Crystal  Space group  Functional  Formation energy [eV/atom]
rhombohedral Sn2CaP2  R-3m, No. 166  r²SCAN+rVV10  -0.61